{"formula": "a-InGaZnO4", "case": "O atom (bonded to 2 In and 1 Zn; 3.44 Å from the defect) at interstitial H (charge -1; as H on metal; nearest metals In at 1.7 Å, Ga at 2.4 Å, In at 2.6 Å, In at 3.1 Å and In at 3.2 Å)", "xc": "DFT (r2SCAN)", "remark": "such values missed their lab check; a learned potential made the glass; usually not the lowest form at this charge", "quadrupole coupling C_Q of ¹⁷O [MHz]": 3.47, "field-gradient asymmetry η": 0.50}